Calculated properties

crystal & symmetry & case & method & remark & result \\
\hline
wz-AlN with Sc on 33.3% of all cation sites, ordered into alternate cation layers along c & - & stress-free, Al32Sc16N48 cell, single domain & r2SCAN & - & piezoelectric tensor component e$_{33}$ 1.88 C/m²; piezoelectric tensor component e$_{31}$ -0.60 C/m²; piezoelectric tensor component e$_{15}$ -0.28 C/m²; effective piezoelectric stress coefficient e$_{31}$,f of a clamped film -1.59 C/m² \\
Ru(0001) with a quarter monolayer of atomic oxygen adsorbed at hcp hollows in a (2×2) arrangement & - & Si atom (in C3H9Si; bonded to 3 C, and to O of the surface) of the adsorbed product of the step SiMe3(NMe2) → SiMe3* + NMe2*, coverage 0.99 per nm² & PBEsol ΔSCF on r2SCAN+rVV10 geometries & not checked against measurements; the product may have lower forms & core-level Si 2p3/2 binding-energy shift (relative to Si bonded to N and 3 C in gaseous SiMe3(NMe2), after adding the adsorbate-free surface's work function) 0.11 eV \\
single Co adatom on the Cu(100) surface alloy with 25 at.% Si in the outermost layer & - & - & transition-state theory on PBEsol with r2SCAN+rVV10's prefactor & not checked against measurements; the adatom is metastable, as it's lower once it enters or rearranges the surface; the added element's arrangement is assumed & adatom hop rate per path along the easy diffusion direction at 25 °C 8.5e-11 s⁻¹; adatom hop rate per path along the easy diffusion direction at 100 °C 3.2e-06 s⁻¹; adatom hop rate per path along the easy diffusion direction at 250 °C 0.53 s⁻¹; adatom hop rate per path along the easy diffusion direction at 400 °C 410 s⁻¹ \\
InGaZnO$_{4}$ in the amorphous phase & - & Ga atom (bonded to 5 O; 3.84 Å from the defect) at an O vacancy holding one H (charge +1; as H on metal; the missing O was bonded to 3 In and 1 Zn; nearest metals Zn at 1.8 Å, In at 2.1 Å, In at 2.4 Å, In at 2.5 Å and Ga at 3.6 Å) & HSE06 on r2SCAN geometries & such values missed their lab check; a learned potential made the glass; the sign means little, as η is near 1 & ⁷¹Ga quadrupolar coupling constant C_Q 15.6 MHz \\
slab model of the orthorhombic Pca21 Hf$_{0.5}$Zr$_{0.5}$O$_{2}$ (011) surface (free-standing, 8 cation layers) & - & polar axis c, Hf and Zr in alternate planes, with 3 H2O taken up on each face and 1 × (H⁺ taken off on the positive face and H⁺ added on the negative face) per 37 Å² cell & r2SCAN+rVV10 & not checked against measurements & CN_eff (cation layer 7 from the polarization's positive face) 6.8; CN_eff (cation layer 8 from the polarization's positive face) 6.4 \\
hexagonal silicon carbide & P6$_{3}$mc, No. 186 & Ni interstitial at the C-core 90° basal Shockley partial dislocation, 4H polytype, Burgers vector 1/3⟨1-100⟩, line along ⟨11-20⟩, glide plane (0001), core structure: glide set, with the double-period reconstruction, one defect per 12.3 Å of line & r2SCAN & - & d$_{min}$(Ni–X) in bulk, X = any neighboring atom, charge state 0 1.98 Å; Lowdin charge of Ni, bulk defect in charge state 0 0.68 e; relaxation volume in the bulk, charge state 0 8.6 Å³ \\
tetragonal Hf2 In5 & P4/mbm, No. 127 & r2SCAN structure & PBEsol & - & ⟨v$_{F}$⟩ 4.69 ×10⁵ m/s \\
isolated Co⁰–Ba⁰ atom pair & - & lowest electronic state found, relative to the separate atoms & scalar-relativistic MP2 & not checked against measurements; far from CCSD(T), as second order isn't enough & interaction energy at a separation of 1.4 Å 16.62 eV; interaction energy at a separation of 1.5 Å 7.691 eV; interaction energy at a separation of 1.6 Å 1.989 eV; interaction energy at a separation of 1.8 Å -2.511 eV \\
Ge-Si bond breaking by F⁻(aq) in SiGe modeled as a Ge(OH)$_{3}$-SiH$_{3}$ cluster & - & 3 further explicit waters, etchant at 1 mol/L, associative path & r2SCAN-D4/SMD//B3LYP-D4 & this method missed its lab check & Gibbs free energy of the product complex relative to the separated reactants at 25 °C -8.6 kJ mol⁻¹ \\
gas-phase dissociation VO(OMe)2⁻ → VO(OMe)⁻ + OCH3 & - & - & ωB97M-V//ωB97X-D3(BJ) & not checked against measurements; unsure, as CCSD(T) disagrees & E$_{diss}$ at 0 K 4.15 eV \\
surface reaction Si$_{2}$H$_{6}$* + Cl* → SiH$_{3}$SiH$_{2}$* + HCl* on the Si-terminated CoSi$_{2}$(111) surface & - & - & harmonic transition-state theory on optB88-vdW//rev-vdW-DF2 & the same calculation in rev-vdW-DF2 missed its lab check on barriers; an adsorbed state has a lower form, perhaps behind a barrier; a lower minimum lies just before the saddle; DFT didn't follow the whole path & log10 of the site-normalized forward rate constant in s⁻¹ at unit coverages, 200 °C 2.3; log10 of the site-normalized forward rate constant in s⁻¹ at unit coverages, 300 °C 4.0; log10 of the site-normalized forward rate constant in s⁻¹ at unit coverages, 400 °C 5.1 \\
amorphous 2:1:1 indium-gallium-zinc oxide & - & 11 O atoms (those within 4 Å of the defect) at an O vacancy (charge +2; the missing O was bonded to 2 In, 1 Ga and 1 Zn; nearest metals In at 2.1 Å, Zn at 2.4 Å, Ga at 2.4 Å, In at 2.7 Å and In at 3.5 Å) & r2SCAN & not checked against measurements; a learned potential made the glass; the structure isn't a minimum in HSE06; without the cell's charged background, about 0.2 eV higher per unit of positive charge & initial-state ⟨E$_{B}$(defect) − E$_{B}$(no defect)⟩ for the O 1s level of the same atoms 0.26 eV \\
AsH3 adsorbed on bare Mo(110) & - & coverage 0.89 per nm², intact & r2SCAN+rVV10 & this method missed its lab check; at best metastable, as a reacted form is lower in r2SCAN+rVV10 & adsorption energy (negative if bound) -1.18 eV \\
fluorinated α-Al$_{2}$O$_{3}$(0001) with 15.3 F/nm² & - & ligand transfer F* + Zn(CH3)2 → CH3* + ZnF(CH3), which hands CH3 to a top Al atom (originally bonded to 3 O and 3 F), 1.37 nm² cell & transition-state theory on RPBE//r2SCAN+rVV10 & r2SCAN+rVV10 missed its lab check on barriers; a surface atom is also pulled from its site; the products lie above the transition state & base-10 logarithm of the forward rate per unoccupied site in s⁻¹, from the gas at 1 Torr, 150 °C -22.8; base-10 logarithm of the forward rate per unoccupied site in s⁻¹, from the gas at 1 Torr, 250 °C -18.0; base-10 logarithm of the forward rate per unoccupied site in s⁻¹, from the gas at 1 Torr, 350 °C -14.8 \\
H-terminated Si(110) (one H per top-layer Si atom) & - & Cl atom (in ClMoO2; bonded to Mo) of the adsorbed product of the step Si-H* + MoO2Cl2 → Si-MoO2Cl* + HCl, coverage 0.80 per nm² & PBEsol ΔSCF on r2SCAN+rVV10 geometries & its lab check passed, but had no case like this; the product may have lower forms; less sure, as electrons probably drifted into a level that the hole pulls down & Cl 2p3/2 XPS binding energy referred to the vacuum level of the surface before adsorption and calibrated to a single measured peak 203.96 eV \\
dried amorphous SiO$_{2}$ surface with strained, exposed Si and a free OH density of 1.4 nm⁻² & - & C atom (bonded to 2 H, C and S) of intact adsorbed BuSH, coverage 0.69 per nm² & PBEsol ΔSCF on r2SCAN+rVV10 geometries & not checked against measurements; one small patch, and a learned potential made the glass; the surface is metastable, as it has a lower form & core-level C 1s binding-energy shift (relative to C bonded to 2 H, C and S in gaseous BuSH) 0.78 eV \\
wurtzite beryllia & P6$_{3}$mc, No. 186 & nitrogen atom occupying an oxygen lattice site, charge -1, no free-carrier scattering, 1e20 defects/cm³ & r2SCAN + T-matrix and Boltzmann transport & this method missed its lab check on dopants that give free carriers; the defect's scattering is probably a little low; the change in the bonds probably reaches beyond the atoms calculated & average phonon-defect scattering rate at 3 THz due to force-constant changes only 0.026 ns⁻¹; average phonon-defect scattering rate at 4 THz due to force-constant changes only 0.11 ns⁻¹; average phonon-defect scattering rate at 6 THz due to force-constant changes only 0.80 ns⁻¹; average phonon-defect scattering rate at 8 THz due to force-constant changes only 3.0 ns⁻¹; average phonon-defect scattering rate at 12 THz due to force-constant changes only 25 ns⁻¹; average phonon-defect scattering rate at 16 THz due to force-constant changes only 29 ns⁻¹ \\
amorphous In-Ga-Zn oxide (In:Ga:Zn = 1:4:1) & - & Ga atom (neighbours O at 1.82, 1.87 and 1.94 Å; H at 1.56 Å; nearest metal Zn at 3.02 Å; 1.56 Å from the defect) at an O vacancy holding two H (charge +2; as one H on metal and a hydroxyl; the missing O was bonded to 3 Ga; nearest metals Ga at 1.8 Å, Ga at 2.4 Å, Ga at 2.8 Å, Ga at 2.9 Å and Ga at 3.1 Å) & LAK ΔSCF on r2SCAN geometries & not checked against measurements; a learned potential made the glass; without the cell's charged background, about 0.2 eV higher per unit of positive charge & Ga 2p core-level shift (CLS) from the mean Ga binding energy in the pristine film 0.00 eV \\
AlMe3 adsorbed on bare anatase TiO2(001) & - & coverage 0.78 per nm², intact & HSE06-D3//r2SCAN+rVV10 & not checked against measurements; the real surface's reconstruction is left out; at best metastable, as a reacted form is lower in r2SCAN+rVV10; a bond of the surface opens & binding energy relative to ½ Al2Me6(g) (negative = more stable than the free dimer) -2.21 eV \\
the aqueous equilibrium [NbO(OH)4(H2O)]⁻ ⇌ [NbO2(OH)3]²⁻ + H2O + H⁺ & - & - & ωB97M-V/SMD//B3LYP-D4 with no outer waters and a literature proton hydration energy & this method missed its lab check; the method's mean absolute error on like measurements is 4.1 log units & dissociation constant (pKa, 25 °C) 14.5; standard Gibbs free energy of reaction at 25 °C 82.8 kJ mol⁻¹ \\
the gas-phase reaction SnHI3 → SnHI2 + I & - & - & a collision-limit estimate on ωB97M-V//PBE0-D3(BJ) & not checked against measurements & upper bound on log10(k∞/s⁻¹) at 200 °C -8.0; upper bound on log10(k∞/s⁻¹) at 300 °C -3.5; upper bound on log10(k∞/s⁻¹) at 400 °C -0.4 \\
Al:HfO$_{2}$, monoclinic P21/c, with Al on 6.25% of cation sites, compensating V_O on 1.56% and uncompensated V_O on 3.12% of O sites & - & stress-free, one quasi-random Hf30Al2O61 cell & r2SCAN+rVV10 & - & mean Al charge state from Bader partitioning, positive for electron loss 2.58 e; mean Hf charge state from Bader partitioning, positive for electron loss 2.64 e; mean O charge state from Bader partitioning, positive for electron loss -1.38 e \\
isolated As⁰–W⁰ atom pair & - & lowest electronic state found, positive if the W end is positive & scalar-relativistic r2SCAN & - & dipole moment at a separation of 0.35 Å 2.08 D; dipole moment at a separation of 0.4 Å 3.89 D; dipole moment at a separation of 0.45 Å -2.01 D; dipole moment at a separation of 0.5 Å -1.84 D; dipole moment at a separation of 0.6 Å 0.32 D; dipole moment at a separation of 0.7 Å -0.16 D \\
isolated Al⁰–Pd⁰ atom pair & - & lowest electronic state found, relative to the separate atoms & scalar-relativistic MP2 & not checked against measurements & interaction energy at a separation of 1.1 Å 59.07 eV; interaction energy at a separation of 1.2 Å 35.66 eV; interaction energy at a separation of 1.3 Å 21.14 eV; interaction energy at a separation of 1.4 Å 12.01 eV; interaction energy at a separation of 1.5 Å 6.188 eV; interaction energy at a separation of 1.6 Å 2.436 eV \\
gaseous SnCl2(OH)2⁺ & - & doublet, cation of: dichlorodihydroxotin & ωB97X-D3(BJ) & - & Sn partial atomic charge (Hirshfeld) 0.83 e; Hirshfeld charge on each Cl atom 0.01 e; charge on each hydroxyl ligand (Hirshfeld) 0.08 e; Hirshfeld spin on Sn 0.00; Hirshfeld ρ$_{s}$ per Cl atom -0.01; Hirshfeld spin population on each OH ligand 0.51 \\
amorphous 3:2:1 indium-gallium-zinc oxide & - & In atom (with a share of the trapped electrons; neighbours O at 2.07, 2.18, 2.22, 2.31 and 2.48 Å; nearest metal In at 2.87 Å; 4.16 Å from the defect) at interstitial H (charge -1; as a hydroxyl; nearest metals Zn at 2.5 Å, Ga at 2.5 Å, In at 2.7 Å, In at 2.8 Å and Ga at 3.0 Å) & HSE06 on r2SCAN geometries & such values missed their lab check, which had only other elements; a learned potential made the glass; metals trap two of the electrons, and in HSE06 such forms are almost never as stable as charge +1 & ¹¹⁵In C_Q -282 MHz; electric field gradient asymmetry parameter 0.79 \\
beta-Si3N4 & P63/m & interstitial N, charge -2, spin 1/2, about C1 symmetry, nucleus: N with 3 Si at 1.70 to 1.86 Å, 2.07 Å from the atom with the most spin & HSE06 & this charge is never the stable one & p contribution to the site's PAW-sphere spin magnetisation 0.250 electrons \\
α-PbO2-type TiO2 with 2 Ta for Ti and 2 N for O in 8 formula units & - & lowest arrangement found, stress-free, space group P-1 & r2SCAN+rVV10 & not checked against measurements; the α-PbO2-type cell's phonons weren't tested & smallest lattice constant 4.591 Å; length of the intermediate cell axis 4.950 Å; longest lattice parameter 5.553 Å; unit-cell volume per formula unit (V/Z) 31.55 Å³; Δr$_{max}$ from ideal atomic positions 0.09 Å \\
wurtzite AlN with Lu on 33.3% of the cation sites & - & stress-free, one quasi-random Al32Lu16N48 cell, single domain & r2SCAN & not checked against measurements & piezoelectric tensor component e$_{33}$ 2.09 C/m²; piezoelectric tensor component e$_{31}$ -0.71 C/m²; piezoelectric tensor component e$_{15}$ -0.29 C/m²; effective piezoelectric stress coefficient e$_{31}$,f of a clamped film -1.85 C/m² \\
gaseous P(NMe2)⁻ & - & doublet, anion of: (dimethylamido)phosphorus & ωB97X-D3(BJ) & - & ZPE 2.217 eV \\
the reaction SiH3N(C(CH3)(NCH3))(CH3)* → Me-amd* + SiH3* on Ni-terminated δ-Ni2Si(100) (axes b < a < c) & - & Me-amd: N,N'-dimethylacetamidinate & harmonic transition-state theory on r2SCAN+rVV10//rev-vdW-DF2 & the same calculation in rev-vdW-DF2 missed its lab check on barriers; it probably has a faster way to split; only an estimate, as no saddle converged & base-10 logarithm of the forward reaction rate constant in s⁻¹ at 200 °C 3.9; base-10 logarithm of the forward reaction rate constant in s⁻¹ at 300 °C 5.5; base-10 logarithm of the forward reaction rate constant in s⁻¹ at 400 °C 6.6; common logarithm of the rate constant of the back reaction in s⁻¹ per site, at 300 °C and unit coverages 0.8; log10 of the reaction probability per incident gas molecule at 300 °C 0.0 \\
polar Pca2₁ phase of Hf$_{0.5}$Zr$_{0.5}$O$_{2}$ with 6.25 cat.% Sc and compensating vacancies on 1.56% of O sites & - & stress-free, one quasi-random Hf15Zr15Sc2O63 cell, uniform polarization reversal with the polar and spacer layers swapping roles & r2SCAN+rVV10 & not checked against measurements & ΔE between final and initial polarization states, E$_{final}$ − E$_{initial}$, with dopants kept on their original sites 13.1 meV per formula unit; spontaneous polarisation along c, taken as half the switched charge 49.8 μC cm⁻² \\